{"formula": "zinc-blende SiGe", "case": "phosphorus on the germanium site, chemically ordered alloy, defect charge +1, point group Td", "xc": "HSE06 at r2SCAN's lattice", "average distance between the defect P and its 4 neighbouring Si atoms in a supercell of 64 lattice sites sampled at a single k-point [Å]": 2.359}